r2SCAN+D3(BJ) gives NbTi3Si2Ge2 (Pm) a density of states at the Fermi level of 0.582 states/eV per atom.
GGA-PBE gives ZnGeO3 (Cm) a density of states at the Fermi level of 0.024 states/eV per atom.
r²SCAN gives Mn2GaAlGe2 (P4mm) ((110) biaxial strain, ε = -2.4%) a density of states at the Fermi level of 0.363 states/eV per atom, a spin polarization around the Fermi energy of 41.67 % and a largest local spin magnetic moment μ_spin of 2.417 μB.
LDA predicts that A15 Mo3Ge (Pm-3n) has a density of states at the Fermi level of 0.404 states/eV per atom.
GGA-PBE gives Ni2GeSi (P21/m) (P = 2 GPa) a density of states at the Fermi level of 0.262 states/eV per atom.
rVV10 gives WNbS2Te2 (P3m1) a density of states at the Fermi level of 0.860 states/eV per atom.
GGA-PBE gives LiBiTe2 (R3m) (keeping the LiInTe2 lattice) a density of states at the Fermi level of 0.102 states/eV per atom.
GGA-PBE predicts that Cu3CoNi2P3 (Amm2) ((010) biaxial strain, ε = -1%) has a density of states at the Fermi level of 0.523 states/eV per atom and an energy relative to the unstrained structure of 1.852 meV atom⁻¹.
GGA-PBEsol predicts that IrCoSi2 (Pmn21) has a density of states at the Fermi level of 0.429 states/eV per atom.
GGA-PBE gives Sc2Pb2CP2 (P-6m2) a density of states at the Fermi level of 0.361 states/eV per atom.
GGA-PBEsol gives Pb2BiVO6 (P4/mmm) (remark: not the ground state) a density of states at the Fermi level of 0.172 states/eV per atom, a spin polarization around the Fermi energy of 67.80 % and a largest local spin magnetic moment μ_spin of 0.699 μB.
GGA-PBEsol predicts that NiPdSi2 (P21) has a density of states at the Fermi level of 0.260 states/eV per atom.
LDA gives Se (Pmc21) (P = 1.5 GPa) a density of states at the Fermi level of 0.482 states/eV per atom.
GGA-PBEsol predicts that Y2MnCoPb2 (P-4m2) has a density of states at the Fermi level of 0.753 states/eV per atom, a spin polarization around the Fermi energy of 30.57 % and a largest local spin magnetic moment μ_spin of 3.337 μB.
r²SCAN predicts that RuNiGa2 (P4/mmm) has a density of states at the Fermi level of 0.308 states/eV per atom and an average band velocity magnitude at E_F of 5.959 10⁵ m/s.
GGA-PBEsol gives Te (Pm-3m) (-3.6% equibiaxial strain in (001), other strain components zero) (remark: doubtful) a density of states at the Fermi level of 0.505 states/eV per atom and an energy relative to the unstrained structure of 42.21 meV atom⁻¹.
GGA-PBE gives NbZn2 (Fd-3m) (remark: doubtful) a density of states at the Fermi level of 0.364 states/eV per atom.
LDA (VWN) gives Ti2CN (P4/mmm) a density of states at the Fermi level of 0.314 states/eV per atom and an average band velocity magnitude at E_F of 6.021 10⁵ m/s.
GGA-PBE predicts that GeBiGaSe4 (I-4m2) has a density of states at the Fermi level of 0.283 states/eV per atom.
GGA-PBEsol predicts that bcc Fe (Im-3m) (+1.5% uniaxial strain along [110]) has a density of states at the Fermi level of 0.961 states/eV per atom, an average band velocity magnitude at E_F of 4.108 10⁵ m/s, a spin polarization around the Fermi energy of 50.21 %, a largest local spin magnetic moment μ_spin of 2.174 μB and a uniaxial stress (tension positive) of 3.854 GPa. Measurements on unstrained Fe (Im-3m) find an ordered moment of 2.18 μB (for Fe, spin moment, 3d plus 4s, neutron diffraction).
WC gives NiCu (P-6m2) a density of states at the Fermi level of 0.769 states/eV per atom, an average band velocity magnitude at E_F of 3.790 10⁵ m/s and a total energy with respect to the CuPt structure type of 14.15 meV atom⁻¹.
r²SCAN gives Ba2TiNbO6 (P4/mmm) a density of states at the Fermi level of 0.223 states/eV per atom.
r²SCAN predicts that V3S4Se2 (P-3m1) (on the lattice of Sn3S4Se2) has a density of states at the Fermi level of 0.856 states/eV per atom, a spin polarization around the Fermi energy of 88.90 % and a largest local spin magnetic moment μ_spin of 1.542 μB.
rev-vdW-DF2 predicts that a nanosheet of ZnSiS3 has a density of states at the Fermi level of 0.228 states/eV per atom.